Computed values

When SrSn4Te5 in Immm is calculated with r2SCAN + SOC, the magnitude of the valence-band spin splitting is 0.00 meV, the k-linear spin-splitting coefficient of the valence band is 0.00 eV Å, the conduction-band spin splitting Δ$_c$ is 0.00 meV and the conduction-band spin-splitting coefficient α is 0.00 eV Å.